ordered AlP₀.₇₅As₀.₂₅ (P4̄m2, no. 115) (on the lattice of Ga4P3As) was studied in LDA, where its ε_∞ (isotropic average) equals 8.666 and its static refractive index n(0) averaged over directions equals 2.944.
Within PBEsol, ordered Sc₀.₅In₀.₅N (P4/mmm, no. 123) (remark: doubtful) is found to have an ε_∞ (isotropic average) of 10.83 and a static refractive index n(0) averaged over directions of 3.291.